Calculated properties

crystal	system	method	E_HOMO at R = 1.3 Å [eV]	E_HOMO at R = 1.4 Å [eV]	E_HOMO at R = 1.5 Å [eV]	E_HOMO at R = 1.6 Å [eV]	E_HOMO at R = 1.8 Å [eV]	E_HOMO at R = 2 Å [eV]
isolated system of one neutral chromium atom and one neutral tin atom	lowest electronic state found	scalar-relativistic r2SCAN	-3.89	-4.03	-4.27	-4.50	-4.66	-4.41